Computed values

1. triclinic C12H34Cl2N2O2 (space group P-1, #2): r2SCAN+rVV10 number of 2p electrons per carbon atom in filled states 3.1, occupied C 2p band centre relative to the VBM -4.40 eV, number of 1s electrons per hydrogen atom in filled states 0.6, occupied H 1s band centre relative to the VBM -4.73 eV, number of 2p electrons per oxygen atom in filled states 5.0, occupied O 2p band centre relative to the VBM -2.84 eV
2. orthorhombic Ba2InSbSe5 (space group Cmc21, #36), 121Sb Mössbauer parameters: r2SCAN+rVV10 chemical isomer shift of antimony with respect to InSb -7.42 mm/s, e²qQ for Sb 5.93 mm/s, principal EFG component V_zz at the Sb site -13.5 ×10²¹ V/m², Sb-site field-gradient asymmetry parameter 0.08
3. tetragonal SrPt2SnGe (space group P4/nmm, #129): r2SCAN width of the hyperbolic frequency range 0.00 eV, average interband dielectric loss factor ε″ over the 800–2500 nm band 32
4. La6P5 (space group C2/m): r2SCAN+rVV10 N_5d(E_F) of La in states/(eV·La atom) 0.61, N_4f(E_F) of La in states/(eV·La atom) 0.049, N_3p(E_F) of P in states/(eV·P atom) 0.054